Simulation summary

compound & space group & system & theory & quadrupole coupling eQVzz/h of ⁶⁹Ga [MHz] & net spin on the atom (in its Voronoi cell) [electrons] \\
\hline
wurtzite GaN & P63mc & As on N's site next to a vacancy of N, charge 0, spin 1/2, about Cs symmetry, nucleus: Ga with 2 N at 1.96 to 1.97 Å, 1 As at 2.31 Å and 1 Ga at 2.61 Å, 3.15 Å from the atom with the most spin & PBEsol on HSE06 geometries & 13.8 & 0.133 \\